According to HSE06 (relaxed in HSE06) + transition-state theory with r²SCAN prefactors, oxygen vacancy in 2:1:2 amorphous In-Ga-Zn oxide (In:Ga:Zn cation ratio) (sample-averaged) (remark: a learned potential made the glass; not checked against measurements) has a lg(D / cm² s⁻¹) at 100 °C, Fermi level at EC, with trapping at charge 0 of -20.5, a lg(D / cm² s⁻¹) at 200 °C, Fermi level at EC, with trapping at charge 0 of -16.5, a lg(D / cm² s⁻¹) at 300 °C, Fermi level at EC, with trapping at charge 0 of -14.0 and a lg(D / cm² s⁻¹) at 400 °C, Fermi level at EC, with trapping at charge 0 of -12.2.

According to HISS + transition-state theory with r²SCAN prefactors, interstitial H in amorphous InGaZnO4 (cooled at 270 K/ps) (168-atom sample no. 4) (remark: a learned potential made the glass; the activation energy is too high, to judge by measurements) has a lg(D / cm² s⁻¹) at 100 °C, Fermi level at EC, with trapping at charge -1 of -23.8, a lg(D / cm² s⁻¹) at 200 °C, Fermi level at EC, with trapping at charge -1 of -19.0, a lg(D / cm² s⁻¹) at 300 °C, Fermi level at EC, with trapping at charge -1 of -15.9 and a lg(D / cm² s⁻¹) at 400 °C, Fermi level at EC, with trapping at charge -1 of -13.7.

According to r²SCAN + transition-state theory, oxygen vacancy in 10:1:1 amorphous In-Ga-Zn oxide (In:Ga:Zn cation ratio) (sample-averaged) (remark: a learned potential made the glass; not checked against measurements) has a log10 of the defect diffusivity in cm²/s, charge +2, 100 °C of -18.1, a log10 of the defect diffusivity in cm²/s, charge +2, 200 °C of -14.8, a log10 of the defect diffusivity in cm²/s, charge +2, 300 °C of -12.6 and a log10 of the defect diffusivity in cm²/s, charge +2, 400 °C of -11.1.

According to HSE06 + transition-state theory with r²SCAN prefactors, interstitial hydrogen in amorphous indium gallium zinc oxide (In:Ga:Zn = 4:2:3) (sample-averaged) (remark: a learned potential made the glass; the activation energy is too high, to judge by measurements) has a lg(D / cm² s⁻¹) at 100 °C, Fermi level at EC, with trapping at charge -1 of -20.1, a lg(D / cm² s⁻¹) at 200 °C, Fermi level at EC, with trapping at charge -1 of -16.0, a lg(D / cm² s⁻¹) at 300 °C, Fermi level at EC, with trapping at charge -1 of -13.3 and a lg(D / cm² s⁻¹) at 400 °C, Fermi level at EC, with trapping at charge -1 of -11.4.

According to DD-PBE0 + transition-state theory with r²SCAN prefactors, interstitial hydrogen in amorphous indium gallium zinc oxide (In:Ga:Zn = 3:2:1) (174-atom cell, configuration 6) (remark: a learned potential made the glass; the activation energy is too high, to judge by measurements) has a log10 of the defect diffusivity in cm²/s, charge +1, 100 °C of -18.3, a log10 of the defect diffusivity in cm²/s, charge +1, 200 °C of -14.7, a log10 of the defect diffusivity in cm²/s, charge +1, 300 °C of -12.4 and a log10 of the defect diffusivity in cm²/s, charge +1, 400 °C of -10.7.

According to HISS + transition-state theory with r²SCAN prefactors, interstitial hydrogen in amorphous indium gallium zinc oxide (In:Ga:Zn = 2:1:3) (162-atom cell, configuration 4) (remark: a learned potential made the glass; the activation energy is too high, to judge by measurements; the highest saddle's energy is only estimated) has a log10 of the defect diffusivity in cm²/s, charge +1, 100 °C of -19.4, a log10 of the defect diffusivity in cm²/s, charge +1, 200 °C of -15.4, a log10 of the defect diffusivity in cm²/s, charge +1, 300 °C of -12.8 and a log10 of the defect diffusivity in cm²/s, charge +1, 400 °C of -11.1.

According to HSE06 (relaxed in HSE06) + transition-state theory with r²SCAN prefactors, H interstitial in amorphous In-Zn-O (In:Zn = 1:2) (156-atom cell, configuration 2) (remark: a learned potential made the glass; the activation energy is too high, to judge by measurements; corrected for the glass's own relaxation) has a log10 of the defect diffusivity in cm²/s, charge +1, 100 °C of -19.2, a log10 of the defect diffusivity in cm²/s, charge +1, 200 °C of -15.4, a log10 of the defect diffusivity in cm²/s, charge +1, 300 °C of -13.0 and a log10 of the defect diffusivity in cm²/s, charge +1, 400 °C of -11.3.

According to DD-PBE0 + transition-state theory with r²SCAN prefactors, an O vacancy in amorphous In-Ga-Zn oxide (In:Ga:Zn = 1:3:2) (mean over samples) (remark: a learned potential made the glass; not checked against measurements) has a lg(D / cm² s⁻¹) at 100 °C, Fermi level at EC, with trapping at charge 0 of -38.3, a lg(D / cm² s⁻¹) at 200 °C, Fermi level at EC, with trapping at charge 0 of -30.3, a lg(D / cm² s⁻¹) at 300 °C, Fermi level at EC, with trapping at charge 0 of -25.1 and a lg(D / cm² s⁻¹) at 400 °C, Fermi level at EC, with trapping at charge 0 of -21.5.

According to HSE06 + transition-state theory with r²SCAN prefactors, interstitial H in amorphous In-Ga-Zn oxide (In:Ga:Zn = 1:1:2) (162-atom sample no. 8) (remark: a learned potential made the glass; the activation energy is too high, to judge by measurements) has a log10 of the defect diffusivity in cm²/s, charge +1, 100 °C of -16.3, a log10 of the defect diffusivity in cm²/s, charge +1, 200 °C of -13.2, a log10 of the defect diffusivity in cm²/s, charge +1, 300 °C of -11.3 and a log10 of the defect diffusivity in cm²/s, charge +1, 400 °C of -9.9.

According to DD-PBE0 + transition-state theory with r²SCAN prefactors, interstitial hydrogen in amorphous indium tin zinc oxide (In:Sn:Zn = 3:1:2) (145-atom cell, configuration 1) (remark: a learned potential made the glass; the activation energy is too high, to judge by measurements) has a log10 of the defect diffusivity in cm²/s, charge +1, 100 °C of -17.9, a log10 of the defect diffusivity in cm²/s, charge +1, 200 °C of -14.6, a log10 of the defect diffusivity in cm²/s, charge +1, 300 °C of -12.5 and a log10 of the defect diffusivity in cm²/s, charge +1, 400 °C of -10.9.

According to DD-PBE0 + transition-state theory with r²SCAN prefactors, interstitial hydrogen in amorphous indium gallium zinc oxide (In:Ga:Zn = 5:1:3) (168-atom cell, configuration 5) (remark: a learned potential made the glass; the activation energy is too high, to judge by measurements) has a log10 of the defect diffusivity in cm²/s, charge +1, 100 °C of -22.6, a log10 of the defect diffusivity in cm²/s, charge +1, 200 °C of -17.8, a log10 of the defect diffusivity in cm²/s, charge +1, 300 °C of -14.6 and a log10 of the defect diffusivity in cm²/s, charge +1, 400 °C of -12.4.

According to r²SCAN + transition-state theory, oxygen vacancy in amorphous Ga–Zn–O (Ga:Zn = 2:1) (168-atom cell, configuration 7) (remark: a learned potential made the glass; not checked against measurements; corrected for the glass's own relaxation) has a lg(D / cm² s⁻¹) at 100 °C, Fermi level at EC, with trapping at charge 0 of -23.0, a lg(D / cm² s⁻¹) at 200 °C, Fermi level at EC, with trapping at charge 0 of -18.4, a lg(D / cm² s⁻¹) at 300 °C, Fermi level at EC, with trapping at charge 0 of -15.5 and a lg(D / cm² s⁻¹) at 400 °C, Fermi level at EC, with trapping at charge 0 of -13.4.

At the HSE06 + transition-state theory with r²SCAN prefactors level, H interstitial in amorphous In-Zn-O (In:Zn = 5:1) (174-atom cell, configuration 1) (remark: a learned potential made the glass; the activation energy is too high, to judge by measurements) shows a log10 of the defect diffusivity in cm²/s, charge +1, 100 °C of -17.1, a log10 of the defect diffusivity in cm²/s, charge +1, 200 °C of -14.0, a log10 of the defect diffusivity in cm²/s, charge +1, 300 °C of -12.0 and a log10 of the defect diffusivity in cm²/s, charge +1, 400 °C of -10.5.

At the HSE06 (relaxed in HSE06) + transition-state theory with r²SCAN prefactors level, oxygen vacancy in 2:1:1 amorphous In-Ga-Zn oxide (In:Ga:Zn cation ratio) (sample-averaged) (remark: a learned potential made the glass; not checked against measurements) shows a log10 of the defect diffusivity in cm²/s, charge +2, 100 °C of -18.8, a log10 of the defect diffusivity in cm²/s, charge +2, 200 °C of -15.2, a log10 of the defect diffusivity in cm²/s, charge +2, 300 °C of -12.8 and a log10 of the defect diffusivity in cm²/s, charge +2, 400 °C of -11.2.

At the r²SCAN + transition-state theory level, interstitial H in amorphous Ga-Zn oxide (Ga:Zn = 1:2) (mean over samples) (remark: a learned potential made the glass; the activation energy is too high, to judge by measurements) shows a log10 of the defect diffusivity in cm²/s, charge +1, 100 °C of -18.7, a log10 of the defect diffusivity in cm²/s, charge +1, 200 °C of -15.0, a log10 of the defect diffusivity in cm²/s, charge +1, 300 °C of -12.7 and a log10 of the defect diffusivity in cm²/s, charge +1, 400 °C of -11.0.

According to HSE06 + transition-state theory with r²SCAN prefactors, H interstitial in amorphous Ga-Zn-O (Ga:Zn = 5:1) (174-atom cell, configuration 5) (remark: a learned potential made the glass; the activation energy is too high, to judge by measurements) has a lg(D / cm² s⁻¹) at 100 °C, Fermi level at EC, with trapping at charge -1 of -17.5, a lg(D / cm² s⁻¹) at 200 °C, Fermi level at EC, with trapping at charge -1 of -14.2, a lg(D / cm² s⁻¹) at 300 °C, Fermi level at EC, with trapping at charge -1 of -12.1 and a lg(D / cm² s⁻¹) at 400 °C, Fermi level at EC, with trapping at charge -1 of -10.6.